Calculated properties

crystal, space group, method, result, observed
Mn3Fe2Cr(PO4)6, "P1, triclinic", r2SCAN+U shifted to the HSE06 gap, refractive index at 589 nm (at 10° from b) 2.02; refractive index at 589 nm (at 61° from c) 2.07; refractive index at 589 nm (at 15° from a) 2.16, -
CrF3, "Pnma, orthorhombic", r2SCAN+U, gap slope with pressure 26.2 meV/GPa; theoretical gap slope with log volume -1.13 eV; theoretical least direct gap slope with log volume -1.13 eV; log moment slope with log volume 0.01; hydrostatic bulk modulus 43.3 GPa, CrF3 (R-3c): bulk modulus 29.2 GPa
SrSnSe2, "Pmn21, orthorhombic", r2SCAN+rVV10, nearest neighbours (Sn–Se) 2.86 Å; nearest neighbours (Sr–Se) 3.07 Å, -
Yb4O4Se3, "C2/m, monoclinic", DFT (r2SCAN), net magnetic moment 0.31 μB per atom, -
SrYMg6, "Amm2, orthorhombic", DFT (r2SCAN), volume 27.2 Å³ per atom, -
CeScSe3, "Cmcm, orthorhombic", hybrid DFT (HSE06), theoretical least direct gap 1.49 eV, -
Mg2Pd8As, "P4/mmm, tetragonal", DFT (r2SCAN), mean Bader charge (Mg) 1.62 e; mean Bader charge (Pd) -0.43 e; mean Bader charge (As) 0.22 e, -
HfZn3, "P63/mmc, hexagonal", DFT (r2SCAN), resistivity times mean free path along worst axis 14.0 ×10⁻¹⁶ Ω m², -
La2TiIr4Si3, "P-4m2, tetragonal", DFT (r2SCAN), interband ε2 (0.5 eV) 45; interband ε2 (0.75 eV) 37; interband ε2 (1 eV) 25; interband ε2 (1.25 eV) 19; interband ε2 (1.5 eV) 16; interband ε2 (2 eV) 15, -
Co3ZnAl4, "P4/mmm, tetragonal", DFT (r2SCAN), net magnetic moment 0.00 μB per atom, -
C9H7NOS2, "P21/c, monoclinic", r2SCAN+rVV10, theoretical least direct gap 2.87 eV, -
C7H5ClN4, P-1, hybrid DFT (HSE06), theoretical least direct gap 4.12 eV; theoretical band gap with spin-orbit coupling 3.95 eV, -